{"compound": "Lu₃Si", "space_group": "No. 221", "method": "HSE06", "calculated bandgap energy [eV]": 0.00}
{"compound": "HfGeO4", "space_group": "Cmmm", "method": "GW (G0W0@LDA)", "calculated bandgap energy [eV]": 3.60}
{"compound": "GeO₅TiZn", "space_group": "No. 15", "method": "LDA+U", "calculated bandgap energy [eV]": 2.96}
{"compound": "CH₃N₃O₂Se", "space_group": "No. 2", "method": "DSH", "calculated bandgap energy [eV]": 7.15}
{"compound": "Ga₄Y₅", "space_group": "No. 12", "system": "using the La₅Ga₄ cell parameters", "method": "LDA", "calculated bandgap energy [eV]": 0.00}
{"compound": "AlAuC₂V₄", "space_group": "No. 187", "method": "LDA (VWN)", "calculated bandgap energy [eV]": 0.00}
{"compound": "AuC₂CdHf₄", "space_group": "No. 187", "system": "using the Hf₄AuZnC₂ cell parameters", "method": "PBEsol", "calculated bandgap energy [eV]": 0.00}
{"compound": "As₂Cu₃La", "space_group": "No. 164", "system": "using the LaCu₃P₂ cell parameters", "method": "r²SCAN", "calculated bandgap energy [eV]": 0.00}
{"compound": "BrFGe", "space_group": "No. 12", "method": "DD-PBE0", "calculated bandgap energy [eV]": 4.21}
{"compound": "Mn₆SnZn", "space_group": "No. 6", "system": "external pressure of 8 GPa", "method": "HISS", "calculated bandgap energy [eV]": 0.00}
{"compound": "AlSbSe4", "space_group": "C2/m", "method": "HSE06", "calculated bandgap energy [eV]": 0.00}
{"compound": "ordered Mg₀.₂Hg₀.₈S₀.₂Se₀.₈", "space_group": "No. 160", "method": "HSE06", "calculated bandgap energy [eV]": 0.30}
{"compound": "As₄Ca₃Cu₂Mg₂", "space_group": "No. 164", "method": "HSE03", "calculated bandgap energy [eV]": 0.80}
{"compound": "TiWMoCo", "space_group": "Imm2", "system": "+1% uniaxial strain along [010]", "method": "PBEsol", "calculated bandgap energy [eV]": 0.00}
{"compound": "Pd7Sn3", "space_group": "C2/m", "system": "+3% biaxial strain in the (001) plane", "method": "r2SCAN+SOC", "calculated bandgap energy [eV]": 0.00}
{"compound": "ordered Ga₀.₈₇₅Al₀.₁₂₅Te₀.₂₅Se₀.₇₅", "space_group": "No. 156", "system": "external pressure of 6 GPa", "method": "r2SCAN0", "calculated bandgap energy [eV]": 1.80}